Calculated properties

Task: estimate the r2SCAN with a full core hole result for an O atom (neighbours In at 2.09 Å (which has 5 O), In at 2.10 Å (5 O), In at 2.14 Å (5 O); 2.63 Å from the defect) at an O vacancy (charge +2; the missing O was bonded to 2 In and 2 Zn; nearest metals Zn at 2.2 Å, In at 2.4 Å, In at 2.4 Å, Ga at 3.0 Å and Zn at 3.5 Å) in amorphous-phase InGaZnO4 (1 eV smearing, energy calibration from the experimental ZnO peak position) (remark: not checked against measurements; a learned potential made the glass; includes a lasting rearrangement of the glass).
Answer: X-ray absorption cross-section σ at O K-edge peak 1 of 4 0.98 Mb, O K-edge absorption cross section at the 2nd of 4 peaks 0.60 Mb, absolute height of the 3rd of 4 oxygen K-edge absorption peaks 0.61 Mb and O K-edge XAS peak cross-section (peak 4 of 4) 0.49 Mb